Calculated properties

- tetragonal B2CS (space group I-42d): PBEsol+D3(BJ) onset of strong absorption (10 per μm) 3.931 eV, reflectance at 589 nm 25.07 %, refractive index at 589 nm 3.006, extinction coefficient at 589 nm 0.002, refractive index at 193 nm 4.003, extinction coefficient at 193 nm 2.229
- Ta2AuAl, (110) surface slab, approximately 8 Å thick: SG4 density of states within about 0.2 eV of the Fermi level 0.798 states/eV per atom